Computed values

With r²SCAN, we obtain for Th5Si2C (C2/c) a ΔH$_{f}$ of -0.45 eV/atom. Calculations on monoclinic Mn$_{2}$VReO$_{6}$ (P2$_{1}$/c) with r²SCAN yield a magnetic moment per atom of 0.60 μB per atom.